a 3-atom Ti cluster on α-cristobalite SiO2(101) with 4.9 F per nm²; r2SCAN+rVV10 (remark: this method missed its lab check; reactions weren't searched for, so a lower one may exist); ΔE (surface-bond-breaking vs lowest-energy intact configuration): -3.26 eV
a 4-atom Mo cluster on bare RuO2(110); PBEsol (remark: the slab's magnetism may be an artefact; the same calculation in r2SCAN+rVV10 missed its lab check; reactions weren't searched for, so a lower one may exist); ΔE (surface-bond-breaking vs lowest-energy intact configuration): -5.24 eV
Mn_4 on single-layer MoS2; r2SCAN+rVV10 (remark: this method missed its lab check; reactions weren't searched for, so a lower one may exist); ΔE (surface-bond-breaking vs lowest-energy intact configuration): -2.22 eV
a 3-atom Pt cluster on Ru(0001), with a quarter layer of O in hcp hollows (2×2); r2SCAN+rVV10 (remark: the slab's magnetism may be an artefact; this method missed its lab check; reactions weren't searched for, so a lower one may exist); ΔE (surface-bond-breaking vs lowest-energy intact configuration): 0.00 eV